Calculated properties

Q: What does TASK give for C_O with added H near the a-SiO2/a-InGaZnO4 interface (6.4 Å into the a-InGaZnO4 from interface 2) (remark: one site in one model; one charge is only metastable; the glass itself may hold the carrier; includes a wider rearrangement of the stack; an unsure charge correction; its depth differs with its charge; the same calculation in HSE06 missed its lab check)?
A: The (+7/+6) charge transition level above the VBM of amorphous InGaZnO4 is 3.21 eV and the (+6/+5) charge transition level above the VBM of amorphous InGaZnO4 is -0.94 eV.